{"compound": "InSbSe₂(101̄0) surface", "space_group": "R3̄m, no. 166", "system": "12.0 Å film", "method": "HSE06", "ionization energy [eV]": 4.62}
{"compound": "Co₃Cu₅", "space_group": "R3̄m, no. 166", "method": "MACE-MPA-0 (machine-learned potential)", "remark": "without LO-TO splitting", "highest optical phonon frequency at Γ [cm⁻¹]": 244}
{"compound": "Pd₂Te", "system": "thin (001)-oriented layer, about 12 Å thick, with Pt for the outermost Pd", "method": "PBEsol", "electronic DOS in a window of about ±0.2 eV centered on the Fermi energy [states/eV per atom]": 0.498}
{"compound": "BaSi₂", "space_group": "P6/mmm, no. 191", "system": "neutral S interstitial, 36-atom cell", "method": "PBEsol", "electronic DOS in a window of about ±0.4 eV centered on the Fermi energy [states/eV per atom]": 0.525}